DFT results

HfZrGe2O8 [Pm] by GW (G₀W₀@PBEsol) -> calculated largest spacing between adjacent energy levels near the Fermi level 3.943 eV, calculated energy separation between the highest filled and lowest empty states 3.943 eV
trisilver tetroxide, slab cut parallel to the (010) plane, about 9 Å thick, with N for the outermost O by PBEsol -> E_vac − EF 5.5 eV
CdBe2Se2S [Cc] by MS0 (remark: doubtful: it includes the strain energy of another functional's geometry) -> ΔHf -0.8 eV/atom
NaLiMnBr2Cl2 [Pm] by r2SCANh -> calculated band gap Eg 4.4 eV
ScPtPdIn [F-43m], Ge dopant on an In site, 1 in 8 by PBEsol -> density of states N(E) averaged over approximately EF ± 0.4 eV 0.481 states/eV per atom
LiCeSn2 [Cmcm] by PBEsol -> ΔHf -0.5 eV/atom
gamma-Nb4N3, Hf dopant on a Nb site (5-fold site), 1 in 20 by GAM -> density of states N(E) averaged over approximately EF ± 0.4 eV 0.423 states/eV per atom
LaCu2SnSb [Cmme] by HSE06 -> density of states N(E) averaged over approximately EF ± 0.4 eV 0.129 states/eV per atom
HfMn2Pt9 [P4/mmm], Ag dopant on a Pt site (site 4 of 4), 2.78% Ag by r2SCAN -> a 3.953 Å, cell parameter along the c axis 11.81 Å, mean dopant-site bond length (CN = 12) 2.818 Å, volume change per atom 0.278 %
Ti9Ta2Pd16 [Cm], close pair by PBEsol -> density of states N(E) averaged over approximately EF ± 0.4 eV 0.780 states/eV per atom, pair interaction energy E_int (negative values indicate attraction) -0.325 eV
LaSn, slab cut parallel to the (001) plane, about 13 Å thick by LDA -> density of states N(E) averaged over approximately EF ± 0.2 eV 0.872 states/eV per atom
(11-20) PdAuIn surface [R-3m], 6.6 Å film by r2SCAN+SOC -> E_vac − EF 4.5 eV
L12 Fe3Pt [Pm-3m], Ge substituting for Fe, 1 in 24 by r2SCAN -> mean dopant-site bond length (CN = 12) 2.659 Å
La8PtPd5 [I-4] by optB88-vdW -> density of states N(E) averaged over approximately EF ± 0.4 eV 1.003 states/eV per atom
Ta2W3C5 [Amm2], neutral Ta vacancy, 30-atom cell, from the pure elements by BLYP (remark: doubtful: it includes the strain energy of another functional's geometry) -> energy of formation 4.2 eV
ZrTi4Ir [C2/m], (100) surface, 16.1 Å film by LDA -> density of states N(E) averaged over approximately EF ± 0.2 eV 1.320 states/eV per atom
B2PSb [R3m] by r2SCAN -> a 3.474 Å, cell parameter along the c axis 34.07 Å
BaMg2FeH8 [P-3m1], (10-10) surface, 11.7 Å film by HSE06 -> ionization potential 5.2 eV
BeCd4Te5 [I-4], Se dopant on a Te site (next to 4 Cd), 1 in 20 by vdW-DF-cx -> calculated largest spacing between adjacent energy levels near the Fermi level 0.967 eV, calculated energy separation between the highest filled and lowest empty states 0.967 eV
Sc4Rh2CuZn [R-3m], neutral Zn vacancy, 32-atom cell by BEEF-vdW -> density of states N(E) averaged over approximately EF ± 0.4 eV 0.714 states/eV per atom
CsRbPdH4 [P-4n2] by HSE06 -> calculated band gap Eg 4.3 eV
NaO [Cmce], (110) surface, 10.7 Å film by PBEsol -> calculated smallest direct gap 2.009 eV
orthorhombic platinum monosilicide [Pnma] by HISS -> density of states N(E) averaged over approximately EF ± 0.2 eV 0.171 states/eV per atom
Ba3SrSi6 [Amm2] by r2SCAN -> density ρ 4.137 g/cm^3, average distance from each atom to its closest neighbor 2.802 Å, a 4.064 Å, unit-cell edge length b 5.078 Å, cell parameter along the c axis 25.99 Å, Sr–neighbour distance averaged over the 7 closest atoms 3.366 Å
(100) Ba3Sn2 surface [P4_32_12], 9.8 Å film by r2SCAN -> surface formation energy 0.6 J/m^2
KAsS3 [P1], Cl dopant on a S site (2-fold site), 1 in 18 by HSE06 -> calculated largest spacing between adjacent energy levels near the Fermi level 1.803 eV, calculated energy separation between the highest filled and lowest empty states 1.036 eV, net magnetic moment of the simulation cell (spin only) 1 Bohr magnetons, largest atomic spin magnetic moment 0.230 Bohr magnetons
Mg2AuAg [Fm-3m] by PBEsol -> volume 17 Å^3/atom
(001) hafnium disulphide surface [Fd-3m], 12.8 Å film by r2SCAN+D3(BJ) -> electron affinity χ 5.1 eV
Co3Si, (100) film, about 8 Å thick by HSE12s -> calculated band gap Eg 0.0 eV
FeSb2F8 [C2/m] by PBEsol -> magnetization M 0.4 Bohr magnetons per atom
La3TiBi5 [P6_3/mcm], Sc dopant on a La site, 1 in 12 by r2SCAN+SOC (remark: doubtful) -> density of states N(E) averaged over approximately EF ± 0.4 eV 0.367 states/eV per atom
Hf3MoC3N [Amm2] by MS-PBEl -> volume 12 Å^3/atom